cubic Ag2O (space group Pn-3m), (111) slab, film thickness 11.1 Å by DFT (PBE) → mean distance to the closest neighbouring atom 2.087 angstrom, distance between the top and bottom atomic planes of the slab 9.715 angstrom, minimum distance between any two atoms 2.053 angstrom
LiNiSSe (space group P3m1), (11-20) surface, 6.9 Å film by DFT (PBEsol) → mean distance to the closest neighbouring atom 2.272 angstrom, distance between the top and bottom atomic planes of the slab 5.438 angstrom, minimum distance between any two atoms 2.140 angstrom
RuPdGe2 (space group Pmn21), (010) surface, 5.8 Å film by r2SCAN meta-GGA → mean distance to the closest neighbouring atom 2.467 angstrom, distance between the top and bottom atomic planes of the slab 5.064 angstrom, minimum distance between any two atoms 2.450 angstrom
CoNiCuAl3 (space group Amm2), (010) surface, 6.1 Å film by r2SCAN meta-GGA → mean distance to the closest neighbouring atom 2.446 angstrom, distance between the top and bottom atomic planes of the slab 4.519 angstrom, minimum distance between any two atoms 2.374 angstrom
In2Ni3Sb2 (space group C2/m), (001) slab, film thickness 15.4 Å by DFT (PBE) → mean distance to the closest neighbouring atom 2.588 angstrom, distance between the top and bottom atomic planes of the slab 13.59 angstrom, minimum distance between any two atoms 2.499 angstrom
Al2CO (space group P-6m2), (11-20) slab, film thickness 5.2 Å by r2SCAN meta-GGA → mean distance to the closest neighbouring atom 1.924 angstrom, distance between the top and bottom atomic planes of the slab 3.660 angstrom, minimum distance between any two atoms 1.903 angstrom
SrSnSe2 (space group R-3m), (11-20) surface, 4.4 Å film by DFT (PBE) → mean distance to the closest neighbouring atom 2.791 angstrom, distance between the top and bottom atomic planes of the slab 1.906 angstrom, minimum distance between any two atoms 2.721 angstrom
GeSiCSn (space group R3m), (11-20) surface, 5.6 Å film by DFT (PBEsol) → mean distance to the closest neighbouring atom 2.053 angstrom, distance between the top and bottom atomic planes of the slab 4.721 angstrom, minimum distance between any two atoms 1.778 angstrom
Ba2Sn (space group Pnma), (010) slab, film thickness 5.5 Å by DFT (PBEsol) → mean distance to the closest neighbouring atom 3.408 angstrom, distance between the top and bottom atomic planes of the slab 3.680 angstrom, minimum distance between any two atoms 3.400 angstrom
InLaPd2 (space group P63/mmc), (10-10) slab, film thickness 8.0 Å by DFT (PBEsol) → mean distance to the closest neighbouring atom 2.750 angstrom, distance between the top and bottom atomic planes of the slab 6.181 angstrom, minimum distance between any two atoms 2.663 angstrom
MgZn4S5, (11-20) film, about 8 Å thick (on the ordered crystal's own axes), with Se for the outermost S by DFT (PBE) → mean distance to the closest neighbouring atom 2.354 angstrom, thickness d from the bottommost to the topmost atom 6.758 angstrom, substituent–host NN distance in the slab 2.387 angstrom
6H-CdI2 (space group P3m1), 2D form, N = 3 layers by PBE+D3(BJ) → mean distance to the closest neighbouring atom 2.999 angstrom, thickness d from the bottommost to the topmost atom 17.20 angstrom, mean spacing of neighbouring layers 6.863 angstrom